We ran r2SCAN+rVV10 on a shorted capacitor of wurtzite GaN (0001) between W-ended WN(0001) electrodes (8 cation planes thick, NiAs-type WN strained to fit the film, single domain, at the interface that the polarization points toward) (remark: not checked against measurements; an interface reacted; the film reconstructed here) and found that its areal density of contacts from the film's N to the electrode's W is 34.2 per nm², its shortest length of contacts from the film's N to the electrode's W is 2.09 Å, its mean length of contacts from the film's N to the electrode's W is 2.09 Å, its areal density of contacts from the film's Ga to the electrode's W is 26.6 per nm², its shortest length of contacts from the film's Ga to the electrode's W is 2.68 Å and its mean length of contacts from the film's Ga to the electrode's W is 2.85 Å.